Calculated properties

alpha-Al2O3 (R-3c), Ge on Al's site next to Zr on Al's site, charge +1, spin 1/2, about C3 symmetry, nucleus: Al with 6 O at 1.83 to 1.98 Å, 3.41 Å from the atom with the most spin, mean of 3 alike / DD-PBE0 on HSE06 geometries (remark: this charge is never the stable one) / quadrupole coupling constant C$_{Q}$(²⁷Al) 2.92 MHz / site spin magnetisation (Voronoi-cell integration) 0.002 electrons
cubic Ge (germanium) (Fd-3m), 30° Shockley partial dislocation with an Ti interstitial, Burgers vector 1/6⟨112⟩, line along ⟨110⟩, glide plane (111), core structure: glide set, with its core atoms paired along the line, one defect per 16.1 Å of line / HSE06 on r2SCAN geometries (remark: the same calculation in r2SCAN missed its lab check in Si; an electronic state is unsure) / segregation energy from the bulk (charge state +1) to the dislocation core (charge state 0), Fermi level at mid-gap, sign chosen so that positive means attraction 0.20 eV / binding energy to the dislocation in charge state +1 (positive = attractive) 0.19 eV
intermediate minimum along the reaction coordinate for Cd–Se scission by HF in the water-solvated CdSe model cluster Cd(OH)(H$_{2}$O)$_{2}$-SeH, 3 further explicit waters, etchant at 1 mol/L, a path on which the metal first binds the new group; at this point: with the bond whole and a new group other than water on the metal / B3LYP-D4/C-PCM / d(Cd–Se) for the bond to the leaving group 2.547 angstrom / d(Cd–F) of the new bond 2.199 angstrom / angle θ between the newly formed bond and the bond to the leaving group (LG) 123 deg
monoclinic hafnium(IV) oxide (P2$_{1}$/c), Y-for-Hf substitution complexed with a Nb-for-Hf substitution, in its lowest form at each charge / HSEsol (remark: the supercell may bias an open shell's anisotropy; not checked against measurements) / slope of defect formation energy vs. (001) biaxial tensile strain, charge state +1, Fermi level at VBM -53 meV/% / strain sensitivity of the charged-state formation energy at the VBM, q = +1, uniaxial tensile stress along [100], signed per unit tensile strain 2 meV/%